Simulation summary

DD-PBE0 on HSE06 geometries run on monoclinic ZnGaInO4 [P2/m], antisite Ga on the Zn sublattice adjacent to an O interstitial (Ga_Zn–O_i), Ga and Zn ordered in rows, charge 0, spin 1/2, about C1 symmetry, nucleus: Ga with 5 O at 1.81 to 2.18 Å, 1.81 Å from the atom with the most spin (remark: this charge is never the stable one) finished: CQ(⁶⁹Ga) = -41.9 MHz, Voronoi spin population of the atom = -0.007 electrons